According to PBE+D3(BJ), a Bi-on-Hf substitution (site 4 of 5) in ordered HfS₁.₂Se₀.₈ (P3m1) (1 out of 15) has a substitutional energy of 4.65 eV.
At the PBE+D3(BJ) level, an O-on-Br substitution in ordered KBr₀.₇₅Cl₀.₂₅ (Im3̄m) (1 out of 12) (remark: doubtful: it includes the strain energy of another functional's geometry) shows a substitutional energy of 3.14 eV.
At the DFT (PBEsol) level, a Cd-on-Ag substitution in AgAu (R3̄m) (1 out of 16) shows a substitutional energy of -0.25 eV.
At the DFT (PBEsol) level, a Cu-on-Mn substitution in MnNiGa (P6₃/mmc) (1 out of 12) shows a substitutional energy of 0.13 eV.
According to PET-OMat-S+D3(BJ) (machine-learned potential), a Sb-on-Si substitution in thortveitite-type scandium disilicate (1 out of 6) has a substitutional energy of 6.73 eV.
According to DFT (PBE), a N-on-O substitution (site 2 of 5) in ordered Cd₀.₄Zn₀.₆O (Cm) (1 out of 15) has a substitutional energy of 4.46 eV.
At the MACE-MPA-0 (machine-learned potential) level, Ag substituting for Cu in chalcopyrite CuGaSe2 (I-42d) (1 in 8) shows a substitutional energy of 0.25 eV.
According to DFT (PBEsol), an In-on-Ti substitution in BaSrTiSnO₆ (I4̄) (1 out of 4) has a substitutional energy of 7.04 eV.
According to MACE-MPA-0 (machine-learned potential), a Ga-on-Sn substitution (8-fold site) in Ba₅Sn₃ (Fmmm) (1 out of 12) has a substitutional energy of 1.21 eV.
At the DFT (PBE) level, Te substituting for P in MoP (P3m1) (1 in 18) shows a substitutional energy of 3.08 eV.
At the PET-OMat-S (machine-learned potential) level, a Ti-on-Mo substitution (site 2 of 2) in VMoN₂ (P3̄m1) (1 out of 8) shows a substitutional energy of -1.97 eV.
According to DFT-LDA, a Sc-on-Al substitution (site 1 of 5) in GaAl₅N₃P₃ (Cm) (1 out of 15) (remark: doubtful: it includes the strain energy of another functional's geometry) has a substitutional energy of -1.05 eV.
According to DFT (PBEsol), an Al-on-Ge substitution in dinickel germanide (P6₃/mmc) (1 out of 12) has a substitutional energy of -0.62 eV.
According to PET-OMAD-S (machine-learned potential), Sc substituting for Zr in ZrNbF6 (Fm-3m) (1 in 4) has a substitutional energy of -2.14 eV.
At the DFT-LDA level, a Si-on-Ga substitution in ordered Ga₀.₅Al₀.₅P (P4̄m2) (1 out of 8) (remark: doubtful: it includes the strain energy of another functional's geometry) shows a substitutional energy of 1.18 eV.
At the DFT (PBEsol) level, an Al-on-Co substitution in cobalt disilicide (R3̄m) (-2.25% biaxial strain in the (111) plane, 1/8 doping) shows a substitutional energy of 3.20 eV.